{"formula": "CH3NH2* → CH3* + NH2* on Al-terminated Al3Ti(110)", "xc": "harmonic transition-state theory on rev-vdW-DF2", "remark": "this method missed its lab check on barriers", "log10 of the forward rate constant in s⁻¹ at 200 °C": -5.0, "log10 of the forward rate constant in s⁻¹ at 300 °C": -1.7, "log10 of the forward rate constant in s⁻¹ at 400 °C": 0.7, "log10 of the reverse reaction rate per site in s⁻¹ at unit coverages and 300 °C": -8.1, "log10 of the reaction probability per gas-surface collision at 300 °C": -9.6}
{"formula": "CH2CCHCH* → CHCHCCH* + H* on Rh(111)", "xc": "harmonic transition-state theory on r²SCAN+rVV10//rev-vdW-DF2", "remark": "the same calculation in rev-vdW-DF2 missed its lab check on barriers; the slab's lower magnetic state isn't used", "log10 of the forward rate constant in s⁻¹ at 200 °C": 8.2, "log10 of the forward rate constant in s⁻¹ at 300 °C": 9.0, "log10 of the forward rate constant in s⁻¹ at 400 °C": 9.6, "log10 of the reverse reaction rate per site in s⁻¹ at unit coverages and 300 °C": 7.4}
{"formula": "cyclo[C(CH3)(SiH3)CHCHCHCH]* → cyclo[C(CH3)(SiH2)CHCHCHCH]* + H* on the Sc/Si-terminated ScSi(010) surface (axes c < a < b)", "xc": "harmonic transition-state theory on rev-vdW-DF2", "remark": "this method missed its lab check on barriers; the program warned about an electronic state; it probably has a faster way to split", "log10 of the forward rate constant in s⁻¹ at 200 °C": 10.5, "log10 of the forward rate constant in s⁻¹ at 300 °C": 11.0, "log10 of the forward rate constant in s⁻¹ at 400 °C": 11.4, "log10 of the reverse reaction rate per site in s⁻¹ at unit coverages and 300 °C": 9.3, "log10 of the reaction probability per gas-surface collision at 300 °C": 0.0}
{"formula": "the reaction Cu(C2H5)* → Cu* + C2H5* on Cu(111)", "xc": "harmonic transition-state theory on r²SCAN+rVV10//rev-vdW-DF2", "remark": "the same calculation in rev-vdW-DF2 missed its lab check on barriers", "log10 of the forward rate constant in s⁻¹ at 200 °C": 6.8, "log10 of the forward rate constant in s⁻¹ at 300 °C": 7.7, "log10 of the forward rate constant in s⁻¹ at 400 °C": 8.3, "log10 of the reverse reaction rate per site in s⁻¹ at unit coverages and 300 °C": 10.4}
{"formula": "CH3I* ⟶ CH3* + I* at the Ni-terminated (100) facet of δ-phase Ni2Si (lattice constants b < a < c)", "xc": "harmonic transition-state theory on optB88-vdW//rev-vdW-DF2", "remark": "the same calculation in rev-vdW-DF2 missed its lab check on barriers", "log10 of the forward rate constant in s⁻¹ at 200 °C": 8.0, "log10 of the forward rate constant in s⁻¹ at 300 °C": 8.8, "log10 of the forward rate constant in s⁻¹ at 400 °C": 9.4, "log10 of the reverse reaction rate per site in s⁻¹ at unit coverages and 300 °C": -1.2, "log10 of the reaction probability per gas-surface collision at 300 °C": 0.0}
{"formula": "the reaction Ir(EtCp)(cod)* → Ir(EtCp)* + cod* on Ir(211)", "case": "cod: 1,5-cyclooctadiene", "xc": "harmonic transition-state theory on rev-vdW-DF2", "remark": "this method missed its lab check on barriers; the barrier may be far too high, as the path may not begin at the reactant's lowest pose; the saddle is mainly another motion than the bond's breaking", "log10 of the forward rate constant in s⁻¹ at 200 °C": -25.2, "log10 of the forward rate constant in s⁻¹ at 300 °C": -18.1, "log10 of the forward rate constant in s⁻¹ at 400 °C": -13.1, "log10 of the reverse reaction rate per site in s⁻¹ at unit coverages and 300 °C": -32.7, "log10 of the reaction probability per gas-surface collision at 300 °C": -0.2}
{"formula": "reaction of adsorbed MoO(OH) with adsorbed H to form adsorbed MoO and adsorbed H2O on the Si-terminated (112) surface of MoSi2 in the tetragonal structure", "xc": "harmonic transition-state theory on r²SCAN+rVV10//rev-vdW-DF2", "remark": "the same calculation in rev-vdW-DF2 missed its lab check on barriers; the saddle is only one stage's, and another may be higher; DFT didn't follow the whole path", "log10 of the forward rate constant in s⁻¹ at 200 °C, per site at unit coverages": -4.6, "log10 of the forward rate constant in s⁻¹ at 300 °C, per site at unit coverages": -1.6, "log10 of the forward rate constant in s⁻¹ at 400 °C, per site at unit coverages": 0.5, "log10 of the reverse reaction rate per site in s⁻¹ at unit coverages and 300 °C": 9.5}
{"formula": "TaN(10-11) surface reaction NHN* → N2* + H* (ε phase, N-terminated slab)", "xc": "harmonic transition-state theory on RPBE//rev-vdW-DF2", "log10 of the forward rate constant in s⁻¹ at 200 °C": 0.4, "log10 of the forward rate constant in s⁻¹ at 300 °C": 2.6, "log10 of the forward rate constant in s⁻¹ at 400 °C": 4.2, "log10 of the reverse reaction rate per site in s⁻¹ at unit coverages and 300 °C": -1.2}
{"formula": "decomposition of SiCl4* to SiCl3* + Cl* over silicon-terminated C54 TiSi2(111) with additional preadsorbed silicon (8.8 atoms/nm²)", "case": "simulation cell of 1.36 nm² in the surface plane", "xc": "harmonic transition-state theory on optB88-vdW//rev-vdW-DF2", "remark": "the same calculation in rev-vdW-DF2 missed its lab check on clean surfaces' barriers; DFT didn't follow the whole path", "log10 of the forward rate constant in s⁻¹ at 200 °C": 5.4, "log10 of the forward rate constant in s⁻¹ at 300 °C": 6.6, "log10 of the forward rate constant in s⁻¹ at 400 °C": 7.4, "log10 of the reverse reaction rate per site in s⁻¹ at unit coverages and 300 °C": 1.4, "log10 of the reaction probability per gas-surface collision at 300 °C": -5.1}
{"formula": "SiCl3F(ads) → SiCl3(ads) + F(ads) on Si-terminated PtSi(011) (axes b < a < c)", "xc": "harmonic transition-state theory on optB88-vdW//rev-vdW-DF2", "remark": "the same calculation in rev-vdW-DF2 missed its lab check on barriers", "log10 of the forward rate constant in s⁻¹ at 200 °C": 2.2, "log10 of the forward rate constant in s⁻¹ at 300 °C": 4.0, "log10 of the forward rate constant in s⁻¹ at 400 °C": 5.2, "log10 of the reverse reaction rate per site in s⁻¹ at unit coverages and 300 °C": -6.6, "log10 of the reaction probability per gas-surface collision at 300 °C": -8.2}
{"formula": "HCN* → CN* + H* on the Mo/N-terminated β-Mo2N(001) surface", "xc": "harmonic transition-state theory on RPBE//rev-vdW-DF2", "log10 of the forward rate constant in s⁻¹ at 200 °C": 10.8, "log10 of the forward rate constant in s⁻¹ at 300 °C": 11.2, "log10 of the forward rate constant in s⁻¹ at 400 °C": 11.5, "log10 of the reverse reaction rate per site in s⁻¹ at unit coverages and 300 °C": 8.5, "log10 of the reaction probability per gas-surface collision at 300 °C": 0.0}
{"formula": "Al(CH3)2Cl* + IrF6* -> Al(CH3)2ClF* + IrF5* on Al/Ir-terminated IrAl (110)", "xc": "harmonic transition-state theory on r²SCAN+rVV10//rev-vdW-DF2", "remark": "the same calculation in rev-vdW-DF2 missed its lab check on barriers; the surface itself rearranges; further bonds break past the saddle", "log10 of the forward rate constant in s⁻¹ at 200 °C, per site at unit coverages": 10.2, "log10 of the forward rate constant in s⁻¹ at 300 °C, per site at unit coverages": 10.7, "log10 of the forward rate constant in s⁻¹ at 400 °C, per site at unit coverages": 11.0}
{"formula": "CH2CHO* → CH2CO* + H* on Ru(0001)", "xc": "harmonic transition-state theory on r²SCAN+rVV10//rev-vdW-DF2", "remark": "the same calculation in rev-vdW-DF2 missed its lab check on barriers", "log10 of the forward rate constant in s⁻¹ at 200 °C": 12.3, "log10 of the forward rate constant in s⁻¹ at 300 °C": 12.5, "log10 of the forward rate constant in s⁻¹ at 400 °C": 12.6, "log10 of the reverse reaction rate per site in s⁻¹ at unit coverages and 300 °C": 8.5}
{"formula": "dissociation of adsorbed MoO2Br2 into adsorbed MoOBr2 and O on O-precovered Mo(110) (10.7 O atoms per nm²)", "case": "simulation cell of 1.12 nm² in the surface plane", "xc": "harmonic transition-state theory on rev-vdW-DF2", "remark": "this method missed its lab check on clean surfaces' barriers; the layer rearranges into a higher form than its reference, and a lower one may exist; it may split as it lands; the layer has a lower arrangement that the search missed; the saddle has no imaginary mode on a rigid slab; an earlier saddle may be higher; may be too fast, as any rise to the separated fragments isn't counted", "log10 of the forward rate constant in s⁻¹ at 200 °C": 5.7, "log10 of the forward rate constant in s⁻¹ at 300 °C": 6.9, "log10 of the forward rate constant in s⁻¹ at 400 °C": 7.7}
{"formula": "PO* dissociation to O* and P* on γ-TiAl(110) with Al termination", "xc": "harmonic transition-state theory on optB88-vdW//rev-vdW-DF2", "remark": "the same calculation in rev-vdW-DF2 missed its lab check on barriers", "log10 of the forward rate constant in s⁻¹ at 200 °C": 12.7, "log10 of the forward rate constant in s⁻¹ at 300 °C": 12.7, "log10 of the forward rate constant in s⁻¹ at 400 °C": 12.7, "log10 of the reverse reaction rate per site in s⁻¹ at unit coverages and 300 °C": -4.9}
{"formula": "the reaction CH3N(CH3)CH2C(CH3)O* → CH3CCH2N(CH3)CH3* + O* on Al/Ni-terminated NiAl(110)", "xc": "harmonic transition-state theory on rev-vdW-DF2", "remark": "this method missed its lab check on barriers", "log10 of the forward rate constant in s⁻¹ at 200 °C": 7.6, "log10 of the forward rate constant in s⁻¹ at 300 °C": 8.6, "log10 of the forward rate constant in s⁻¹ at 400 °C": 9.4, "log10 of the reverse reaction rate per site in s⁻¹ at unit coverages and 300 °C": 6.4, "log10 of the reaction probability per gas-surface collision at 300 °C": 0.0}
{"formula": "dissociation step *Al(C2H5)I2 → *AlI2 + *C2H5 on the (111) facet of Al3Sc terminated by both Al and Sc", "xc": "harmonic transition-state theory on optB88-vdW//rev-vdW-DF2", "remark": "the same calculation in rev-vdW-DF2 missed its lab check on barriers", "log10 of the forward rate constant in s⁻¹ at 200 °C": 0.7, "log10 of the forward rate constant in s⁻¹ at 300 °C": 2.7, "log10 of the forward rate constant in s⁻¹ at 400 °C": 4.2, "log10 of the reverse reaction rate per site in s⁻¹ at unit coverages and 300 °C": 7.5, "log10 of the reaction probability per gas-surface collision at 300 °C": 0.0}
{"formula": "the reaction Ni(Me-amd)* → Ni* + Me-amd* on Si-terminated NiSi2(111)", "case": "Me-amd: N,N'-dimethylacetamidinate", "xc": "harmonic transition-state theory on optB88-vdW//rev-vdW-DF2", "remark": "the same calculation in rev-vdW-DF2 missed its lab check on barriers; a much lower path may exist", "log10 of the forward rate constant in s⁻¹ at 200 °C": -0.1, "log10 of the forward rate constant in s⁻¹ at 300 °C": 2.2, "log10 of the forward rate constant in s⁻¹ at 400 °C": 3.8, "log10 of the reverse reaction rate per site in s⁻¹ at unit coverages and 300 °C": 6.1}
{"formula": "elementary step CH2NCH* → CH2NC* + H* at the Ni/Si-terminated (111) surface of NiSi", "xc": "harmonic transition-state theory on optB88-vdW//rev-vdW-DF2", "remark": "the same calculation in rev-vdW-DF2 missed its lab check on barriers", "log10 of the forward rate constant in s⁻¹ at 200 °C": 2.3, "log10 of the forward rate constant in s⁻¹ at 300 °C": 4.2, "log10 of the forward rate constant in s⁻¹ at 400 °C": 5.6, "log10 of the reverse reaction rate per site in s⁻¹ at unit coverages and 300 °C": 4.4}
{"formula": "dissociation step *Ti(NH)Cl3 → *TiCl3 + *NH on the (100) facet of TiN terminated by both N and Ti", "xc": "harmonic transition-state theory on r²SCAN+rVV10//rev-vdW-DF2", "remark": "the same calculation in rev-vdW-DF2 missed its lab check on barriers", "log10 of the forward rate constant in s⁻¹ at 200 °C": -15.2, "log10 of the forward rate constant in s⁻¹ at 300 °C": -10.3, "log10 of the forward rate constant in s⁻¹ at 400 °C": -6.8, "log10 of the reverse reaction rate per site in s⁻¹ at unit coverages and 300 °C": 6.0}
{"formula": "CCHCHC* → CCHCC* + H* on W(110)", "xc": "harmonic transition-state theory on optB88-vdW//rev-vdW-DF2", "remark": "the same calculation in rev-vdW-DF2 missed its lab check on barriers", "log10 of the forward rate constant in s⁻¹ at 200 °C": 2.7, "log10 of the forward rate constant in s⁻¹ at 300 °C": 4.5, "log10 of the forward rate constant in s⁻¹ at 400 °C": 5.7, "log10 of the reverse reaction rate per site in s⁻¹ at unit coverages and 300 °C": 3.8}
{"formula": "reaction SiHI3* → SiHI2* + I* on Si-terminated ZrSi2(021) (axes c < a < b)", "xc": "harmonic transition-state theory on optB88-vdW//rev-vdW-DF2", "remark": "the same calculation in rev-vdW-DF2 missed its lab check on barriers; no saddle, as the path falls straight to the products", "log10 of the forward rate constant in s⁻¹ at 200 °C": 11.5, "log10 of the forward rate constant in s⁻¹ at 300 °C": 11.7, "log10 of the forward rate constant in s⁻¹ at 400 °C": 11.8, "log10 of the reverse reaction rate per site in s⁻¹ at unit coverages and 300 °C": -3.2, "log10 of the reaction probability per gas-surface collision at 300 °C": 0.0}
{"formula": "the reaction CH2NC(CH3)NC* + O* → CHNC(CH3)NC* + OH* on Co(0001)", "xc": "harmonic transition-state theory on RPBE//rev-vdW-DF2", "log10 of the forward rate constant in s⁻¹ at 200 °C, per site at unit coverages": 3.3, "log10 of the forward rate constant in s⁻¹ at 300 °C, per site at unit coverages": 5.0, "log10 of the forward rate constant in s⁻¹ at 400 °C, per site at unit coverages": 6.3, "log10 of the reverse reaction rate per site in s⁻¹ at unit coverages and 300 °C": 4.6}
{"formula": "elementary step SiH3F* → SiH2F* + H* at the Co/Si-terminated (100) surface of CoSi", "xc": "harmonic transition-state theory on optB88-vdW//rev-vdW-DF2", "remark": "the same calculation in rev-vdW-DF2 missed its lab check on barriers; it probably has a faster way to split", "log10 of the forward rate constant in s⁻¹ at 200 °C": 10.9, "log10 of the forward rate constant in s⁻¹ at 300 °C": 11.2, "log10 of the forward rate constant in s⁻¹ at 400 °C": 11.4, "log10 of the reverse reaction rate per site in s⁻¹ at unit coverages and 300 °C": 9.6, "log10 of the reaction probability per gas-surface collision at 300 °C": 0.0}